Calculated properties

crystal	space group	case	method	remark	result
Bi7ScGe6O24	R3	-	r2SCANh	-	average volume per atom 15 Å3/atom
Co6AlSi	P4/mmm	(112) surface	r2SCAN	-	surface energy 2.1 J/m²
Mg2InSbN4	Pmn2_1	Li_i	r2SCAN	may include the filling of a band	binding energy of a single interstitial Li atom -0.65 eV; single-Li insertion potential -0.65 V
MgAl2SiN4	Pmn2_1	-	r2SCAN+U, scaled to measurement	-	Mn²⁺ emission energy (r2SCAN+U) 2.07 eV
Y3ScO6	Ia-3	-	HSE06	-	calculated min. direct gap 5.37 eV
Tl2SnSb	P4mm	-	r2SCAN	-	bulk modulus B0 28 GPa
Zr3BiN	Cmcm	(130) surface	r2SCAN	-	hydrogen adsorption energy calculated with the r²SCAN functional -1.34 eV; sulfur adsorption energy calculated with the r²SCAN functional -3.57 eV; r2SCAN adsorption energy of H relative to that of S 2.23 eV
V20RuSi4C7 (102)	Cmm2	-	r2SCAN	-	surface energy 2.6 J/m²
Mn5Co3	Im-3m	-	r2SCAN+rVV10	-	maximum magnetic moment on an individual atom 3.24 μB; saturation magnetic polarisation Js 1.69 T; modulus of the electron spin polarization P(EF) 38 %; energetic preference for ferromagnetism over the lowest-lying alternative ordering -186 meV per magnetic atom
Y2AuAl6Ge4	R-3m	-	r2SCAN	-	formation energy -0.5 eV per atom
LiBiGe3Te5 (11-20)	R3m	-	r2SCAN+rVV10	-	surface energy 0.5 J/m²
Al2CTe	I-42d	-	G0W0 with spin-orbit coupling	-	calculated energy gap 1.6 eV
NaCo4O8	R-3m	(0001) surface	the study of adsorption in BEEF-vdW (on RPBE's structures)	-	standard deviation of the oxygen adsorption energy over the BEEF-vdW ensemble 0.15 eV
SrPd5Sn3 (041)	Cmcm	-	RPBE	perhaps lowered by a distortion	surface energy 0.7 J/m²
V12Ga3Ge	Pmmm	-	r2SCAN	-	maximum magnetic moment on an individual atom 0.56 μB; saturation magnetic polarisation Js 0.30 T; modulus of the electron spin polarization P(EF) 30 %; energetic preference for ferromagnetism over the lowest-lying alternative ordering 17 meV per magnetic atom
CuAs2O6	C2/m	-	HSE06	-	average volume per atom 10 Å3/atom
YSbOS2	P4/nmm	-	rev-vdW-DF2	-	net spin moment 0.0 μ_B/atom
AcHf2N3	Immm	-	r2SCAN	-	bulk modulus B0 188 GPa
TiSnO4	P-421m	(100) surface	r2SCAN+rVV10	-	surface energy 1.4 J/m²
CsFeAs	P4/nmm	-	r2SCAN+rVV10	-	formation energy -0.4 eV per atom
ZrSnTe4	Cmc21	(010) surface	r2SCAN+rVV10	-	surface energy 0.2 J/m²
Mg2IrAl3	P6_3/mmc	-	r2SCAN	-	formation energy -0.5 eV per atom
Ni2AlO2(BO3)	Pbam	-	r2SCAN+U, from the elastic constants	-	polycrystalline P-wave velocity VP 8.30 km/s; polycrystalline transverse sound velocity 4.48 km/s; Debye characteristic temperature from elastic data 707 K
HfTiO4	P-1	V_O⁰	r2SCAN	-	change in total supercell magnetisation on introducing a vacancy 0.00 μB